DFT results

Calculations on the gas-phase addition RuO4 + SiCl(CH3)3 → RuO3(Si(CH3)3(O))Cl with transition-state theory with Eckart tunneling on ωB97M-V//ωB97X-D3(BJ) (remark: not checked against measurements; may be far slower at low pressure) yield a log₁₀ reaction probability per collision (100 °C, high-pressure limit) of -25.0, a log₁₀ reaction probability per collision (200 °C, high-pressure limit) of -20.7, a log₁₀ reaction probability per collision (300 °C, high-pressure limit) of -18.0 and a log₁₀ reaction probability per collision (400 °C, high-pressure limit) of -16.0.